## Ta(110) deposited on cubic ZnS(110)
r2SCAN+rVV10 with HSE06 band edges results
remark: this method failed a lab check: a barrier's change between two metals on one substrate
Schottky barrier Φ_n: 0.700 eV
Schottky barrier Φ_p: 2.70 eV
experiment: Ta on ZnS: Schottky barrier for electrons = 1.1 eV (300 K, n-type, highest reported value)

## InAgTi6 (Amm2)
DFT-r2SCAN results
formation enthalpy: 0.0 eV/atom